[HSE06] SiO2 film on the Si(110) substrate in model 2, O atom (bonded to 2 Si at 1.63 Å with an angle of 135°; 4.3 Å into the amorphous SiO2 from the interface) in a stack (remark: one small model of the interface): q_IAO(O) in the ground state = -0.91 e
[HSE06] HfO2/SiO2 doped with La on (001)-oriented Si, O atom (bonded to 2 Si at 1.62 to 1.65 Å with an angle of 123°; 2.2 Å into the amorphous SiO2 from the Si/SiO2 interface at the channel's lower face) in a stack (remark: one small model of the interface): q_IAO(O) in the ground state = -0.93 e